First-principles data

ReRuB4 (space group P-6m2), substitutional Mn on the Ru site, 1 in every 4 substituted
functional: PBEsol
substitution energy: -0.22 eV

Ge5Si7 (space group P3m1), Ga substituting for Si (site 6 of 7), 1 in 21
functional: revPBE
remark: doubtful: it includes the strain energy of another functional's geometry
substitution energy: 0.31 eV